First-principles data

crystal; functional; relative energy E_rel (reference: P3121 structure) [meV/atom]
rutile-type zirconium dioxide; DFT-r2SCAN; -340.1
1T-germanium(IV) sulfide; rev-vdW-DF2; 7.03